DFT results

At the r2SCAN level, CdSe (space group R3m) (remark: without LO-TO splitting) shows an ω_max(Γ) of 195 cm-1.